Simulation summary

| compound | method | remark | rate per path of exchange with a surface atom (25 °C) [s⁻¹] | rate per path of exchange with a surface atom (100 °C) [s⁻¹] | rate per path of exchange with a surface atom (250 °C) [s⁻¹] | rate per path of exchange with a surface atom (400 °C) [s⁻¹] |
|---|---|---|---|---|---|---|
| a single V adatom on Fe(100) | transition-state theory on RPBE | the same calculation in r2SCAN+rVV10 missed its lab check on barriers; functionals disagree on its spin; the prefactor is assumed, and may be tenfold off | 0.44 | 160 | 140000 | 6e+06 |
| single Co adatom on the Mo_0.75Zn_0.25 top layer of Mo(110) | transition-state theory on r2SCAN+rVV10 | not checked against measurements; the added element's arrangement is assumed; the prefactor is assumed, and may be tenfold off | 0.12 | 55 | 61000 | 3e+06 |
| Re monomer on W(100) | transition-state theory on r2SCAN+rVV10 | this method missed its lab check on barriers; the slab's magnetism may be an artefact; the prefactor is assumed, and may be tenfold off | 7.8e-25 | 1.8e-17 | 4.3e-09 | 0.00019 |
| Hf monomer on Rh(100) | transition-state theory on PBEsol with r2SCAN+rVV10's prefactor | the same calculation in r2SCAN+rVV10 missed its lab check on barriers; the prefactor is assumed, and may be tenfold off | 5.5e-15 | 1.2e-09 | 0.0014 | 3.2 |
| isolated Pt adatom on Cu(100) under 3% biaxial tensile strain | transition-state theory on RPBE with r2SCAN+rVV10's prefactor | not checked against measurements; the prefactor is assumed, and may be tenfold off | 53000 | 1.9e+06 | 1.1e+08 | 1e+09 |
| one adsorbed V atom on an Pt(111) substrate | transition-state theory on RPBE with r2SCAN+rVV10's prefactor | the same calculation in r2SCAN+rVV10 missed its lab check on barriers; functionals disagree on its spin; the prefactor is assumed, and may be tenfold off | 0.00012 | 0.24 | 1400 | 170000 |